Computed values

DD-PBE0 gives amorphous InGaZnO4 containing an O_i defect (at a site where it rests at charge 0 as a peroxide ion, with O bonded to Ga at 1.98 Å, Zn at 2.23 Å, In at 2.25 Å, and O bonded to Ga at 1.97 Å, Zn at 2.43 Å) (remark: a learned potential made the glass; not checked against measurements, and a related check on crystals missed; one site in one model) an E_CBM - E(2−/0) of 1.76 eV and an E(2−/0) - E_VBM of 1.68 eV.